Simulation summary

formula & space group & case & theory & result \\
\hline
Ag2Zn5Al & I4/mmm & started as I4mm & r2SCAN & ρ 7.822 g/cm³; avg. NN distance r$_{NN}$ 2.773 Å; unit-cell edge length a 5.546 Å; c 7.864 Å; min. NN distance for Ag 2.773 Å \\
orthorhombic PuSi$_2$ (plutonium disilicide) & Cmmm & - & PBEsol & highest spin moment of any atom 4.745 Bohr magnetons \\